Crystal, Case, Theory, Remark, Parent-crystal ΔE vs. bulk monoclinic (P21/c) [meV per cation]
a free-standing (112) film of 8 cation layers cut from tetragonal (P42/nmc) ZrO2, "indexed on a 3.6 × 3.6 × 5.2 Å cell, with 1 × (O replaced by 2 F) on each face per 37 Å² cell", HSE06 on r²SCAN+rVV10 geometries, not checked against measurements, 95.3
cubic-derived (Fm-3m) HfO₂ (100) film with 4 layers of metal ions and vacuum on both sides, nothing adsorbed on either face, PBEsol on r²SCAN+rVV10 geometries, not checked against measurements, 203.4